{"formula": "Ge2O3", "sg": "R-3", "xc": "rVV10", "hole conductivity effective mass (directional harmonic mean) [m_0]": 1.002, "Hill shear modulus [GPa]": 26.40, "VRH Young's modulus [GPa]": 67.17, "C11 [GPa]": 198.3, "C12 [GPa]": 66.14, "C13 [GPa]": 15.51}
{"formula": "NaCd2GaS4", "sg": "I-42m", "xc": "r2SCAN meta-GGA", "hole conductivity effective mass (directional harmonic mean) [m_0]": 0.514}
{"formula": "Na3CrH6", "sg": "R-3", "xc": "HSE06 hybrid DFT", "remark": "doubtful", "hole conductivity effective mass (directional harmonic mean) [m_0]": 1.511}
{"formula": "PbB2GeO6", "sg": "R-3", "xc": "r2SCAN meta-GGA", "hole conductivity effective mass (directional harmonic mean) [m_0]": 1.693}
{"formula": "MgLa2HfO6", "sg": "R3", "xc": "DFT (PBEsol)", "hole conductivity effective mass (directional harmonic mean) [m_0]": 1.101, "Hill shear modulus [GPa]": 58.21, "VRH Young's modulus [GPa]": 149.1, "C11 [GPa]": 243.5, "C12 [GPa]": 143.9}
{"formula": "Zn3Se2Te", "sg": "P3m1", "xc": "r2SCAN meta-GGA", "hole conductivity effective mass (directional harmonic mean) [m_0]": 0.272}
{"formula": "Rb2HgSiSe4", "sg": "I-42m", "xc": "r2SCAN meta-GGA", "hole conductivity effective mass (directional harmonic mean) [m_0]": 1.423}
{"formula": "ordered Mg0.25Zn0.75Se", "sg": "P-43m", "xc": "DFT-LDA", "hole conductivity effective mass (directional harmonic mean) [m_0]": 0.276, "Hill shear modulus [GPa]": 22.68, "VRH Young's modulus [GPa]": 60.90, "C11 [GPa]": 83.34, "C12 [GPa]": 54.98}
{"formula": "Sn2HfSiO8", "sg": "Cmmm", "xc": "DFT (PBEsol)", "hole conductivity effective mass (directional harmonic mean) [m_0]": 1.808, "Hill shear modulus [GPa]": 109.9, "VRH Young's modulus [GPa]": 282.1, "VRH Poisson's ratio": 0.283, "longitudinal sound speed in the polycrystalline material [km s⁻¹]": 7.135}
{"formula": "NaBe4As3", "sg": "R-3m", "xc": "MS1", "hole conductivity effective mass (directional harmonic mean) [m_0]": 0.345}
{"formula": "Cd3Sb2S4Te2", "sg": "R-3m", "xc": "BEEF-vdW", "hole conductivity effective mass (directional harmonic mean) [m_0]": 0.660}
{"formula": "ZrAuAl", "sg": "F-43m", "xc": "DFT (PBEsol)", "hole conductivity effective mass (directional harmonic mean) [m_0]": 0.245, "Hill shear modulus [GPa]": 57.66, "VRH Young's modulus [GPa]": 150.5, "C11 [GPa]": 192.0, "C12 [GPa]": 97.02}
{"formula": "cubic perovskite CsHgF3", "sg": "Pm-3m", "case": "-3.6% biaxial strain in the (111) plane, other dimensions held", "xc": "DFT-LDA", "remark": "doubtful", "hole conductivity effective mass (directional harmonic mean) [m_0]": 0.699}
{"formula": "ordered GeS0.25Se0.25Te0.5", "sg": "Pm", "xc": "DFT-LDA", "hole conductivity effective mass (directional harmonic mean) [m_0]": 0.358}
{"formula": "LiCuInAlTe3S", "sg": "P1", "xc": "vdW-DF2", "hole conductivity effective mass (directional harmonic mean) [m_0]": 0.334, "E_mix (ref. LiCuInAlTe4 and LiCuInAlS4, both I-4) [meV atom⁻¹]": 20.93}
{"formula": "BaInP", "sg": "P3m1", "xc": "DFT (PBEsol)", "hole conductivity effective mass (directional harmonic mean) [m_0]": 0.336, "Hill shear modulus [GPa]": 21.94, "VRH Young's modulus [GPa]": 55.15, "C11 [GPa]": 72.31, "C12 [GPa]": 18.58, "C13 [GPa]": 27.59}
{"formula": "CsLiCdTe2", "sg": "I-4m2", "xc": "DFT (PBEsol)", "hole conductivity effective mass (directional harmonic mean) [m_0]": 0.403, "Hill shear modulus [GPa]": 12.45, "VRH Young's modulus [GPa]": 31.04, "C11 [GPa]": 45.38, "C12 [GPa]": 8.20}
{"formula": "ordered Mg0.25Cd0.75S0.75Se0.25", "sg": "Pm", "xc": "r2SCAN meta-GGA", "hole conductivity effective mass (directional harmonic mean) [m_0]": 0.451}
{"formula": "Mg4HfSiO8", "sg": "F-43m", "xc": "r2SCAN meta-GGA", "hole conductivity effective mass (directional harmonic mean) [m_0]": 2.747}
{"formula": "Pb4HgSSe4", "sg": "R3m", "xc": "DFT (PBEsol)", "hole conductivity effective mass (directional harmonic mean) [m_0]": 0.560}
{"formula": "K2HgBr3Cl", "sg": "Cm", "xc": "DFT-LDA", "remark": "doubtful: it relaxed to a cell whose proportions differ from the given one's by over 8%", "hole conductivity effective mass (directional harmonic mean) [m_0]": 0.824}
{"formula": "La2OSeF2", "sg": "R-3m", "xc": "r2SCAN meta-GGA", "hole conductivity effective mass (directional harmonic mean) [m_0]": 1.233}
{"formula": "VZnBr4", "sg": "C2/m", "xc": "r²SCAN+D3(BJ)", "remark": "not the ground state", "hole conductivity effective mass (directional harmonic mean) [m_0]": 2.199, "maximum local spin moment [μ_B]": 2.675}
{"formula": "K3NbS4", "sg": "I-43m", "xc": "AM05", "hole conductivity effective mass (directional harmonic mean) [m_0]": 1.322}